At the GGA-PBEsol level, B20 CrGe (space group P213) (spins tetrahedral) shows a density of states N(E) averaged over approximately EF ± 0.2 eV of 1.204 states/eV per atom, a largest single-site spin moment (m_max) of 0.000 μB and a relative energy (ferromagnetic start = 0) of 10.50 meV per Cr atom. According to PET-OMat-S (machine-learned potential), WTi₂Si₃ (space group Amm2, #38) has an atomic volume of 14.5 A^3/atom. At the PET-OMAD-S+D3(BJ) (machine-learned potential) level, SnBiSe₃ (space group R3̄, #148) shows a lowest q = 0 optical phonon frequency ν_opt (minus sign if imaginary) of 29.38 cm-1. According to HSE, ZrRhAs (space group P4/nmm, #129) has an atomic volume of 19.7 A^3/atom. At the SevenNet-0 (machine-learned potential) level, Fe3In (space group P63/mmc) shows a shear modulus (VRH average) of 24.71 GPa, an E_Hill of 68.40 GPa, a C11 of 126.1 GPa, a C12 of 94.19 GPa, a C13 of 75.39 GPa and a C33 of 143.4 GPa. At the GGA-PBEsol level, β-tungsten trioxide (space group Pbcn, #60) (+2.4% axial strain in the [001] direction) shows a strain energy of 2.489 meV/atom and a tension-positive uniaxial stress of 1.506 GPa. At the HSE06+D3 level, Te₂PtS₆ (space group C2/m, #12) (+0.75% axial strain in the [010] direction) shows a theoretical min. direct gap of 1.514 eV, a strain energy of 0.420 meV/atom and a tension-positive uniaxial stress of 0.847 GPa. According to GGA-PBEsol, Nb4TaC5 (space group I4/m) has a compression modulus of 326 GPa. At the GGA-PBEsol level, potassium hexafluorozirconate (K₂ZrF₆) (space group P6̄2m, #189) (at the lattice parameters of K₂UF₆) shows a compression modulus of 31 GPa. At the DFT-LDA level, Ni₂GaSnAl (space group Cm, #8) shows a density of states N(E) averaged over approximately EF ± 0.4 eV of 0.262 states/eV per atom. According to DFT-LDA, beta-brass (CuZn) (space group Pm-3m) (-1.5% biaxial strain in the (111) plane) has a density of states N(E) averaged over approximately EF ± 0.2 eV of 0.228 states/eV per atom, a mean magnitude of the group velocity on the Fermi surface of 13.37 10⁵ m/s, a strain energy of 6.276 meV/atom and a mean in-plane stress σ∥ (positive = tensile) of -6.079 GPa. At the rMS-RPBEl level, InBN₂ (space group P3m1, #156) shows a theoretical min. direct gap of 0.804 eV. According to OFR2, Mo₂TiSiC₄ (space group P3m1, #156) has a formation energy from the elements of 0.09 eV per atom. At the GGA-PBEsol level, Mn₂Zr₂CSi₂ (space group I4/mmm, #139) shows a formation energy from the elements of -0.74 eV per atom. At the TM level, In₄As (space group P3̄m1, #164) shows a density of states N(E) averaged over approximately EF ± 0.2 eV of 0.452 states/eV per atom. According to GGA-PBEsol, Mn₅In (space group Cmmm, #65) (+1% axial strain in the [010] direction) has a theoretical energy band gap of 0.00 eV.